Calculated properties

When a KAs(001) slab (#19) (t_film = 5.8 Å) is calculated with DFT (r2SCAN), the ionization energy is 2.04 eV.